1. HfPt3S7Se [P3m1, no. 156], under 4.5 GPa: PBE+D3(BJ) mean density of states in a window of roughly ±0.4 eV centred on EF 0.129 states/eV per atom
2. Cs2Ag2TiTe4 (cesium silver titanium telluride) [P4_2/mcm, no. 132]: DFT (r2SCAN) electron band mass 0.87 m_0